## V6RuGa in Pm-3
r²SCAN results
average Bader charge of V: 0.53 e
average Bader charge of Ru: -2.02 e
average Bader charge of Ga: -1.15 e